Relaxed structures from a DFT study of CdTe (F-43m); in tension along [211]

They can include metastable forms, forms that only their symmetry keeps from distorting, and reference structures, such as a clean host or a free molecule. Many lattices were held, and may come from another functional.

The crystal (CdTe), relaxed in r2SCAN with its tensile strain held at 1% and its other strains free:
{"group": "Cm", "cell": {"a": 8.035, "b": 4.614, "c": 4.628, "beta": 124.62}, "sites": [["Cd", "2a", 0.0003, 0, 0.0016], ["Te", "2a", 0.2497, 0, 0.7484]]}

The crystal (CdTe), relaxed in r2SCAN with its tensile strain held at 2.5% and its other strains free:
{"group": "Cm", "cell": {"a": 8.05, "b": 4.583, "c": 4.621, "beta": 123.69}, "sites": [["Cd", "2a", 0.0008, 0, 0.004], ["Te", "2a", 0.2492, 0, 0.746]]}

The crystal (CdTe), relaxed in r2SCAN with its tensile strain held at 5% and its other strains free:
{"group": "Cm", "cell": {"a": 8.063, "b": 4.541, "c": 4.609, "beta": 122.08}, "sites": [["Cd", "2a", 0.0011, 0, 0.0074], ["Te", "2a", 0.2489, 0, 0.7426]]}

The crystal (CdTe), relaxed in r2SCAN with its tensile strain held at 7.5% and its other strains free:
{"group": "Cm", "cell": {"a": 8.076, "b": 4.502, "c": 4.598, "beta": 120.48}, "sites": [["Cd", "2a", 0.0012, 0, 0.0104], ["Te", "2a", 0.2488, 0, 0.7396]]}

The crystal (CdTe), relaxed in r2SCAN with its tensile strain held at 10% and its other strains free:
{"group": "Cm", "cell": {"a": 8.084, "b": 4.469, "c": 4.587, "beta": 118.85}, "sites": [["Cd", "2a", 0.001, 0, 0.0129], ["Te", "2a", 0.249, 0, 0.7371]]}

The crystal (CdTe), relaxed in r2SCAN with its tensile strain held at 12.5% and its other strains free:
{"group": "Cm", "cell": {"a": 8.096, "b": 4.439, "c": 4.58, "beta": 117.25}, "sites": [["Cd", "2a", 0.0006, 0, 0.0145], ["Te", "2a", 0.2494, 0, 0.7355]]}

The crystal (CdTe), relaxed in r2SCAN with its tensile strain held at 15% and its other strains free:
{"group": "Cm", "cell": {"a": 8.1, "b": 4.418, "c": 4.576, "beta": 115.65}, "sites": [["Cd", "2a", 0.4998, 0.5, 0.0153], ["Te", "2a", 0.2502, 0, 0.7347]]}

The crystal (CdTe), relaxed in r2SCAN with its tensile strain held at 17.5% and its other strains free:
{"group": "Cm", "cell": {"a": 8.103, "b": 4.404, "c": 4.577, "beta": 114.08}, "sites": [["Cd", "2a", 0.4982, 0.5, 0.0141], ["Te", "2a", 0.2518, 0, 0.7359]]}

The crystal (CdTe), relaxed in r2SCAN with its tensile strain held at 20% and its other strains free:
{"group": "Cm", "cell": {"a": 8.109, "b": 4.406, "c": 4.59, "beta": 112.62}, "sites": [["Cd", "2a", 0.4952, 0.5, 0.0089], ["Te", "2a", 0.2548, 0, 0.7411]]}

The crystal (CdTe), relaxed in r2SCAN with its tensile strain held at 22.5% and its other strains free:
{"group": "Cm", "cell": {"a": 8.11, "b": 4.434, "c": 4.632, "beta": 111.44}, "sites": [["Cd", "2a", 0.0093, 0, 0.002], ["Te", "2a", 0.2407, 0.5, 0.248]]}

The crystal (CdTe), relaxed in r2SCAN with its tensile strain held at 21.25% and its other strains free:
{"group": "Cm", "cell": {"a": 8.114, "b": 4.412, "c": 4.604, "beta": 111.97}, "sites": [["Cd", "2a", 0.4934, 0.5, 0.0048], ["Te", "2a", 0.2566, 0, 0.7452]]}

The crystal (CdTe), relaxed in r2SCAN with its tensile strain held at 19.04% and its other strains free:
{"group": "Cm", "cell": {"a": 8.114, "b": 4.402, "c": 4.586, "beta": 113.22}, "sites": [["Cd", "2a", 0.4965, 0.5, 0.011], ["Te", "2a", 0.2535, 0, 0.739]]}

The crystal (CdTe), relaxed in PBEsol with its tensile strain held at 1% and its other strains free:
{"group": "Cm", "cell": {"a": 7.955, "b": 4.568, "c": 4.583, "beta": 124.62}, "sites": [["Cd", "2a", 0.0003, 0, 0.0016], ["Te", "2a", 0.2497, 0, 0.7484]]}

The crystal (CdTe), relaxed in PBEsol with its tensile strain held at 2.5% and its other strains free:
{"group": "Cm", "cell": {"a": 7.969, "b": 4.537, "c": 4.576, "beta": 123.69}, "sites": [["Cd", "2a", 0.0008, 0, 0.0042], ["Te", "2a", 0.2492, 0, 0.7458]]}

The crystal (CdTe), relaxed in PBEsol with its tensile strain held at 5% and its other strains free:
{"group": "Cm", "cell": {"a": 7.982, "b": 4.494, "c": 4.563, "beta": 122.08}, "sites": [["Cd", "2a", 0.0012, 0, 0.0077], ["Te", "2a", 0.2488, 0, 0.7423]]}

The crystal (CdTe), relaxed in PBEsol with its tensile strain held at 7.5% and its other strains free:
{"group": "Cm", "cell": {"a": 7.996, "b": 4.454, "c": 4.552, "beta": 120.47}, "sites": [["Cd", "2a", 0.0014, 0, 0.0108], ["Te", "2a", 0.2486, 0, 0.7392]]}

The crystal (CdTe), relaxed in PBEsol with its tensile strain held at 10% and its other strains free:
{"group": "Cm", "cell": {"a": 8.006, "b": 4.42, "c": 4.542, "beta": 118.85}, "sites": [["Cd", "2a", 0.0013, 0, 0.0135], ["Te", "2a", 0.2487, 0, 0.7365]]}

The crystal (CdTe), relaxed in PBEsol with its tensile strain held at 12.5% and its other strains free:
{"group": "Cm", "cell": {"a": 8.02, "b": 4.388, "c": 4.533, "beta": 117.24}, "sites": [["Cd", "2a", 0.0009, 0, 0.0155], ["Te", "2a", 0.2491, 0, 0.7345]]}

The crystal (CdTe), relaxed in PBEsol with its tensile strain held at 15% and its other strains free:
{"group": "Cm", "cell": {"a": 8.023, "b": 4.363, "c": 4.528, "beta": 115.63}, "sites": [["Cd", "2a", 0.0003, 0, 0.0168], ["Te", "2a", 0.2497, 0, 0.7332]]}

The crystal (CdTe), relaxed in PBEsol with its tensile strain held at 17.5% and its other strains free:
{"group": "Cm", "cell": {"a": 8.027, "b": 4.346, "c": 4.527, "beta": 114.04}, "sites": [["Cd", "2a", 0.499, 0.5, 0.0167], ["Te", "2a", 0.251, 0, 0.7333]]}

The crystal (CdTe), relaxed in PBEsol with its tensile strain held at 22.5% and its other strains free:
{"group": "Cm", "cell": {"a": 8.046, "b": 4.356, "c": 4.542, "beta": 111.04}, "sites": [["Cd", "2a", 0.4929, 0.5, 0.0062], ["Te", "2a", 0.2571, 0, 0.7438]]}

The crystal (CdTe), relaxed in PBEsol with its tensile strain held at 20% and its other strains free:
{"group": "Cm", "cell": {"a": 8.047, "b": 4.341, "c": 4.533, "beta": 112.56}, "sites": [["Cd", "2a", 0.4967, 0.5, 0.0129], ["Te", "2a", 0.2533, 0, 0.7371]]}

The crystal (CdTe), relaxed in PBEsol with its tensile strain held at 21.88% and its other strains free:
{"group": "Cm", "cell": {"a": 8.049, "b": 4.344, "c": 4.531, "beta": 111.34}, "sites": [["Cd", "2a", 0.4943, 0.5, 0.0097], ["Te", "2a", 0.2557, 0, 0.7403]]}

The crystal (CdTe), relaxed in PBEsol with its tensile strain held at 21.25% and its other strains free:
{"group": "Cm", "cell": {"a": 8.045, "b": 4.343, "c": 4.54, "beta": 111.83}, "sites": [["Cd", "2a", 0.4952, 0.5, 0.0107], ["Te", "2a", 0.2548, 0, 0.7393]]}

The crystal (CdTe), relaxed in RPBE with its tensile strain held at 1% and its other strains free:
{"group": "Cm", "cell": {"a": 8.233, "b": 4.73, "c": 4.746, "beta": 124.64}, "sites": [["Cd", "2a", 0.0002, 0, 0.0013], ["Te", "2a", 0.2498, 0, 0.7487]]}

The crystal (CdTe), relaxed in RPBE with its tensile strain held at 2.5% and its other strains free:
{"group": "Cm", "cell": {"a": 8.248, "b": 4.702, "c": 4.741, "beta": 123.72}, "sites": [["Cd", "2a", 0.0006, 0, 0.0034], ["Te", "2a", 0.2494, 0, 0.7466]]}

The crystal (CdTe), relaxed in RPBE with its tensile strain held at 5% and its other strains free:
{"group": "Cm", "cell": {"a": 8.267, "b": 4.664, "c": 4.737, "beta": 122.21}, "sites": [["Cd", "2a", 0.001, 0, 0.006], ["Te", "2a", 0.249, 0, 0.744]]}

The crystal (CdTe), relaxed in RPBE with its tensile strain held at 7.5% and its other strains free:
{"group": "Cm", "cell": {"a": 8.282, "b": 4.628, "c": 4.733, "beta": 120.68}, "sites": [["Cd", "2a", 0.001, 0, 0.008], ["Te", "2a", 0.249, 0, 0.742]]}

The crystal (CdTe), relaxed in RPBE with its tensile strain held at 10% and its other strains free:
{"group": "Cm", "cell": {"a": 8.29, "b": 4.602, "c": 4.73, "beta": 119.12}, "sites": [["Cd", "2a", 0.0005, 0, 0.009], ["Te", "2a", 0.2495, 0, 0.741]]}

The crystal (CdTe), relaxed in RPBE with its tensile strain held at 12.5% and its other strains free:
{"group": "Cm", "cell": {"a": 8.301, "b": 4.581, "c": 4.736, "beta": 117.65}, "sites": [["Cd", "2a", 0.4996, 0.5, 0.0085], ["Te", "2a", 0.2504, 0, 0.7415]]}

The crystal (CdTe), relaxed in RPBE with its tensile strain held at 17.5% and its other strains free:
{"group": "Cm", "cell": {"a": 8.294, "b": 4.584, "c": 4.807, "beta": 115.15}, "sites": [["Cd", "2a", 0.0061, 0, 0.0036], ["Te", "2a", 0.2439, 0.5, 0.2464]]}

The crystal (CdTe), relaxed in RPBE with its tensile strain held at 15% and its other strains free:
{"group": "Cm", "cell": {"a": 8.305, "b": 4.572, "c": 4.759, "beta": 116.31}, "sites": [["Cd", "2a", 0.0024, 0, 0.9953], ["Te", "2a", 0.2476, 0.5, 0.2547]]}

The crystal (CdTe), relaxed in RPBE with its tensile strain held at 16.88% and its other strains free:
{"group": "Cm", "cell": {"a": 8.298, "b": 4.576, "c": 4.787, "beta": 115.37}, "sites": [["Cd", "2a", 0.0048, 0, 0.0003], ["Te", "2a", 0.2452, 0.5, 0.2497]]}

The crystal (CdTe), relaxed in RPBE with its tensile strain held at 16.25% and its other strains free:
{"group": "Cm", "cell": {"a": 8.301, "b": 4.574, "c": 4.775, "beta": 115.66}, "sites": [["Cd", "2a", 0.0039, 0, 0.9981], ["Te", "2a", 0.2461, 0.5, 0.2519]]}

The crystal (CdTe), relaxed in RPBE with its tensile strain held at 15.68% and its other strains free:
{"group": "Cm", "cell": {"a": 8.302, "b": 4.572, "c": 4.765, "beta": 115.93}, "sites": [["Cd", "2a", 0.0031, 0, 0.9964], ["Te", "2a", 0.2469, 0.5, 0.2536]]}
